* alpha-gallia, P dopant on an O site, defects of charge -1 at 1×10²⁰ cm⁻³, no scattering by free electrons or holes, mean over crystal directions: HSE06 (partly with r2SCAN force constants) + T-matrix and Boltzmann transport (remark: the same calculation in r2SCAN missed its lab check on dopants that give free carriers; the defect's scattering is probably a little low) κ_lat(200 K) 16.9 W m⁻¹ K⁻¹, κ_lat(400 K) 8.79 W m⁻¹ K⁻¹, κ_lat(600 K) 6.14 W m⁻¹ K⁻¹
* c-indium sesquioxide, B dopant on an In site, In site with C2 symmetry, neutral charge state, off-site B resembling an interstitial-vacancy pair, defect concentration 1×10²⁰ cm⁻³: r2SCAN + T-matrix and Boltzmann transport (remark: this method missed its lab check) κ_lat(200 K) 13.2 W m⁻¹ K⁻¹, κ_lat(400 K) 7.23 W m⁻¹ K⁻¹, κ_lat(600 K) 5.23 W m⁻¹ K⁻¹
* wurtzite GaN in P63mc, As on Ga's site, neutral, 1e20 defects/cm³, averaged over directions: PBEsol (partly with r2SCAN force constants) + T-matrix and Boltzmann transport (remark: the same calculation in r2SCAN missed its lab check) κ_lat(200 K) 145 W m⁻¹ K⁻¹, κ_lat(400 K) 80.2 W m⁻¹ K⁻¹, κ_lat(600 K) 58.0 W m⁻¹ K⁻¹
* indium monophosphide, B dopant on a P site, 1×10²⁰ cm⁻³ of defects in the -2 charge state, neglecting phonon-carrier scattering: r2SCAN + T-matrix and Boltzmann transport (remark: this method missed its lab check on dopants that give free carriers; the defect's scattering is probably a little low) κ_lat(200 K) 57.5 W m⁻¹ K⁻¹, κ_lat(400 K) 29.2 W m⁻¹ K⁻¹, κ_lat(600 K) 18.6 W m⁻¹ K⁻¹
* zinc-blende boron monophosphide in F-43m, Mg dopant on a B site, 1×10²⁰ cm⁻³ of defects in the -1 charge state, neglecting phonon-carrier scattering: PBEsol (partly with r2SCAN force constants) + T-matrix and Boltzmann transport (remark: the same calculation in r2SCAN missed its lab check on dopants that give free carriers) κ_lat(200 K) 262 W m⁻¹ K⁻¹, κ_lat(400 K) 123 W m⁻¹ K⁻¹, κ_lat(600 K) 87.8 W m⁻¹ K⁻¹
* alpha-aluminium oxide, P in an interstitial position, defects of charge +3 at 1×10²⁰ cm⁻³, no scattering by free electrons or holes, mean over crystal directions: r2SCAN + T-matrix and Boltzmann transport (remark: this method missed its lab check on dopants that give free carriers; the defect's scattering is probably a little low) κ_lat(200 K) 45.0 W m⁻¹ K⁻¹, κ_lat(400 K) 20.6 W m⁻¹ K⁻¹, κ_lat(600 K) 14.3 W m⁻¹ K⁻¹
* elemental silicon, N on a lattice site, neutral, off-center N, 1 unpaired electron, defect concentration 1×10²⁰ cm⁻³: r2SCAN + T-matrix and Boltzmann transport (remark: this method missed its lab check; leaves out scattering by the defect's spin or reorientation) κ_lat(200 K) 134 W m⁻¹ K⁻¹, κ_lat(400 K) 68.4 W m⁻¹ K⁻¹, κ_lat(600 K) 47.4 W m⁻¹ K⁻¹
* 4H-carborundum, Pd dopant on a Si site, 4H, Si(h) site, charge state -1, 3 unpaired electrons, free-carrier scattering neglected, defect concentration 1×10²⁰ cm⁻³, directionally averaged: r2SCAN + T-matrix and Boltzmann transport (remark: this method missed its lab check on dopants that give free carriers; the defect's scattering is probably a little low; leaves out scattering by the defect's spin or reorientation) κ_lat(200 K) 246 W m⁻¹ K⁻¹, κ_lat(400 K) 125 W m⁻¹ K⁻¹, κ_lat(600 K) 87.7 W m⁻¹ K⁻¹